We ran vdW-DF on the (001) surface of alpha-cristobalite GeO2 (P41212) (7.2 Å film) and found that its E_vac − E_CBM is 5.65 eV. We ran PBEsol on Zn₄Sn₂SiGeO₁₂ (R3) (remark: doubtful: it includes the strain energy of another functional's geometry) and found that its formation energy from the elements is -1.76 eV per atom. We ran LDA on the (100) In₂O₃ surface (C2/m) (film thickness 19.3 Å) and found that its VBM depth below vacuum is 6.75 eV. When In2O3 (Ia-3) is measured, the ionisation energy is 8.15 eV. When SrHfZnCd₃Sb₄ (Pm) is calculated with PBE (remark: doubtful: it includes the strain energy of another functional's geometry), the enthalpy of mixing ΔH_mix from the P2/m end members SrHfZn₄Sb₄ and SrHfCd₄Sb₄ is -1.221 meV per atom. We ran LDA on a sheet of 3R-MoSe2 (R3m) (4 layers) (remark: doubtful) and found that its VBM depth below vacuum is 5.23 eV. When Te substituting for P (site 1 of 2) in Al3AsP2 (P3m1) (1 in 18) is calculated with HSEsol, the computed widest band gap in the vicinity of the Fermi level is 1.713 eV and the maximum site-projected spin moment is 0.023 μ_B. We ran LDA on InGaO3 (R-3) and found that its formation energy from the elements is -2.13 eV per atom. When a (001) film of Fe3Ni2 (about 13 Å thick ({100} on the underlying tetragonal axes), with Pt for the outermost Ni) is calculated with PBEsol, the net spin moment is 1.81 Bohr magnetons per atom. When the (110) rocksalt NaBr surface (film thickness 6.3 Å) is calculated with r²SCAN, the VBM depth below vacuum is 6.05 eV. When a sheet of Ge4Se3S is calculated with MS2 (remark: doubtful: it includes the strain energy of another functional's geometry), the mixing energy relative to isostructural GeSe and GeS sheets is 5.404 meV per atom. We ran MACE-MPA-0 (machine-learned potential) on FeCoNi (Imm2) and found that its volume is 11.3 Å3/atom. We ran LDA on CuAu-ordered AlGaN₂ and found that its volume is 10.6 Å3/atom.